First-principles data

Within ωB97M-V//ωB97X-D3(BJ), the dissociation of rearranged CH2BrI⁺ into CH2Br and I⁺ in the gas phase (remark: not checked against measurements) is found to have a dissociation energy at 0 K of 2.93 eV.

Within ωB97M-V//ωB97X-D3(BJ), the gas-phase dissociation SiCl3(dmae)⁺ → SiCl2(dmae) + Cl⁺ (dmae: 2-dimethylaminoethoxo) (remark: not checked against measurements) is found to have a dissociation energy at 0 K of 9.82 eV.

the gas-phase dissociation TaEtCl2⁺ (rearranged) → TaEtCl⁺ (rearranged) + Cl was studied in ωB97M-V//ωB97X-D3(BJ) (remark: not checked against measurements), where its dissociation energy at 0 K equals 5.04 eV.

the gas-phase dissociation InH2(SMe)⁻ → InH2⁻ + SMe was studied in ωB97M-V//ωB97X-D3(BJ) (remark: not checked against measurements), where its dissociation energy at 0 K equals 2.47 eV.